Computed values

trigonal PtHfSSe3 (P3m1, #156)
functional: rVV10
C33: 36.86 GPa
C44: 12.47 GPa
Poisson's ratio (Hill): 0.251

tetragonal SnAl4Ni (P4/mmm, #123)
functional: PBEsol
C33: 146.8 GPa
C44: 30.87 GPa
Poisson's ratio (Hill): 0.315
longitudinal sound speed in the polycrystalline material: 5.573 km s⁻¹
vt (polycrystal): 2.899 km s⁻¹
elastic Debye temperature θD: 366.5 K